We ran GGA-PBEsol on wurtzite AlN with Ca on 4.17% of the cation sites and O on 4.17% of the anion sites (stress-free, one quasi-random Al46Ca2N46O2 cell) and found that its static dielectric constant perpendicular to c at fixed strain is 8.38 and its c-axis static dielectric constant, strain-clamped is 10.20. We ran HSE on Sb-substituted wurtzite AlN (33.3% cation-site substitution) (no applied stress, one SQS realization with cell contents Al32Sb16N48) (remark: linear only in small fields) and found that its static dielectric constant perpendicular to c at fixed strain is 19.90 and its c-axis static dielectric constant, strain-clamped is 24.36. We ran LDA on Yb-substituted wurtzite AlN (33.3% cation-site substitution) (no applied stress, one SQS realization with cell contents Al32Yb16N48) and found that its static dielectric constant perpendicular to c at fixed strain is 9.77 and its c-axis static dielectric constant, strain-clamped is 12.93. We ran r²SCAN on wz-GaN:Zn,Si with 16.7% Zn and 16.7% Si as percentages of all cation sites (no applied stress, one SQS realization with cell contents Ga32Zn8Si8N48) (remark: not checked against measurements) and found that its static dielectric constant perpendicular to c at fixed strain is 10.02 and its c-axis static dielectric constant, strain-clamped is 10.99. We ran r2SCAN+rVV10 on B4 ZnO with 4.17% Se occupancy of the anion site (supercell of Zn48O46Se2, σij = 0 for all components) (remark: not checked against measurements) and found that its static dielectric constant perpendicular to c at fixed strain is 9.07 and its c-axis static dielectric constant, strain-clamped is 10.07. We ran HSE on w-AlN with 18.8% Ge and 6.25% compensating vacancies on the cation sublattice (no applied stress, one SQS realization with cell contents Al36Ge9N48) and found that its static dielectric constant perpendicular to c at fixed strain is 8.11 and its c-axis static dielectric constant, strain-clamped is 10.13. When La-substituted wurtzite Ga0.75Sc0.25N (8.33% cation-site substitution) (no applied stress, one SQS realization with cell contents Ga32Sc12La4N48) is calculated with GGA-PBEsol (remark: not checked against measurements), the static dielectric constant perpendicular to c at fixed strain is 12.62 and the c-axis static dielectric constant, strain-clamped is 16.09. We ran HSE on wz-AlN:Ga,Lu with 12.5% Ga and 12.5% Lu as percentages of all cation sites (no applied stress, one SQS realization with cell contents Al36Ga6Lu6N48) and found that its static dielectric constant perpendicular to c at fixed strain is 8.55 and its c-axis static dielectric constant, strain-clamped is 10.29.